First-principles data

We ran PBEsol on the (10-10) surface of Sc2InGaO6 (P-3m1) (5.8 Å film) and found that its ionization potential is 5.9 eV.

We ran r2SCAN+rVV10 on the zinc blende aluminum nitride (1 1 0) surface (film thickness 18.6 Å) and found that its surface energy is 2.7 J/m².